First-principles data

formula, space group, system, theory, remark, energy of substitution [eV]
tetragonal CrAu8, I4/mmm, "platinum incorporated on the gold sublattice (next to 10 Au and 2 Cr), substituted fraction x = 1/24", MS-PBEl, doubtful: it includes the strain energy of another functional's geometry, -0.01
monoclinic SrAlNbO5, C2/c, "tantalum incorporated on the niobium sublattice, substituted fraction x = 1/4", MACE-MPA-0 (machine-learned potential), -, -1.26
orthorhombic Ti5Ge2Si, Fmmm, "bismuth incorporated on the silicon sublattice, substituted fraction x = 1/4", PBEsol, -, 1.04
Ta3B4, Immm, "Sn substituting for Ta (7-fold site), 1 in 15", r²SCAN, -, 5.51
trigonal Sc2Ir3Ga, P-3m1, "indium incorporated on the gallium sublattice, substituted fraction x = 1/6", HSE06, -, 0.71
orthorhombic CoNi5Ge2, Pbam, "zinc incorporated on the germanium sublattice, substituted fraction x = 1/8", PBEsol, -, 0.94
Pt7Ag5, Cm, "Ga substituting for Pt (site 5 of 7), 1 in 21", MACE-MPA-0 (machine-learned potential), -, -1.22
tetragonal Mg2SiTe4, I-42m, "bismuth incorporated on the silicon sublattice, substituted fraction x = 1/8", optB88-vdW, doubtful: it includes the strain energy of another functional's geometry, 0.73
CsBF4, Pnma, "Ra substituting for Cs, 1 in 4", SCAN+rVV10, doubtful: it includes the strain energy of another functional's geometry, 1.31
orthorhombic Cd3S2Te, Fdd2, "selenium incorporated on the sulfur sublattice (site 3 of 3), substituted fraction x = 1/8", r²SCAN, -, 0.10
monoclinic Li2CoSnS4, Pc, "iron incorporated on the cobalt sublattice, substituted fraction x = 1/4", HSE06, -, 0.15
Sr2PbO4-type cadmium orthostannate, -, "zirconium incorporated on the cadmium sublattice, substituted fraction x = 1/8", SevenNet-l3i5+D3(BJ) (machine-learned potential), -, -3.60
Ba2Sr3InGa5, P-6m2, "La substituting for Sr (14-fold site), 1 in 12", OFR2, doubtful: it includes the strain energy of another functional's geometry, -0.37
YPt2Ge, Pnma, "Si substituting for Ge, 1 in 8", PET-OMat-S (machine-learned potential), -, -0.59
monoclinic Cu2ZnSiS2Te2, C2, "antimony incorporated on the tellurium sublattice, substituted fraction x = 1/8", r²SCAN, -, 1.03
tetragonal Pd5InSe, P4/mmm, "scandium incorporated on the indium sublattice, substituted fraction x = 1/4", SG4, -, -1.44
orthorhombic MnAl6, -, "palladium incorporated on the manganese sublattice, substituted fraction x = 1/6", LDA, doubtful: it includes the strain energy of another functional's geometry, -0.45
TaW2MoP4, P3m1, "Hf substituting for W (site 1 of 2), 1 in 8", PET-MAD-S 1.6 (machine-learned potential), -, -1.89
tetragonal InGa4Sb5, I-4, "mercury incorporated on the gallium sublattice, substituted fraction x = 1/12", HSE06, doubtful: it includes the strain energy of another functional's geometry, 1.12
orthorhombic lead(IV) oxide, Pnma, "lithium incorporated on the lead sublattice, substituted fraction x = 1/8", MS-B86bl, doubtful: it includes the strain energy of another functional's geometry, 3.52
trigonal W3SnS7Se, P3m1, "bismuth incorporated on the sulfur sublattice (site 7 of 7), substituted fraction x = 1/21", HSE06, doubtful: it includes the strain energy of another functional's geometry, 2.88
orthorhombic Hf3N2O3, Cmc2_1, "sulfur incorporated on the nitrogen sublattice (3-fold site), substituted fraction x = 1/8", PBEsol, -, 1.75
NbMo2CrN4, P3m1, "O substituting for N (next to 6 Mo), 1 in 16", r²SCAN+rVV10, -, -0.59
cubic Rh7Co, Fm-3m, "iron incorporated on the cobalt sublattice, substituted fraction x = 1/4", HSE06, not the ground state, -0.47
AgCd2GaS4, Pmn21, "Co substituting for Ga, 1 in 4", optB88-vdW, doubtful: it includes the strain energy of another functional's geometry, 2.08
trigonal Zr6CuGa2, P31m, "tin incorporated on the gallium sublattice, substituted fraction x = 1/12", optB86b-vdW, doubtful: it includes the strain energy of another functional's geometry, -0.15
monoclinic Hf2Pt3Se5Te5, Cm, "arsenic incorporated on the selenium sublattice (site 1 of 5), substituted fraction x = 1/10", HSE06+D3(BJ), doubtful: it includes the strain energy of another functional's geometry, 0.16
ZrNbSi2As2, P4mm, "W substituting for Zr, 1 in 4", r²SCAN+SOC, doubtful: it includes the strain energy of another functional's geometry, 2.07
rhombohedral Ca2Mg3Zn, R-3m, "tin incorporated on the zinc sublattice, substituted fraction x = 1/4", LDA, doubtful: it includes the strain energy of another functional's geometry, -1.39
YInSe2, R-3m, "Ba substituting for Y, 1 in 7", MACE-MPA-0 (machine-learned potential), -, 0.92
kesterite-type Cu2ZnGeTe4, -, "rhenium incorporated on the copper sublattice (site 2 of 2), substituted fraction x = 1/8", HSE06, -, 3.75
Ba2ZrSnO6, Fm-3m, "Pb substituting for Sn, 1 in 4", MACE-MPA-0 (machine-learned potential), -, 2.74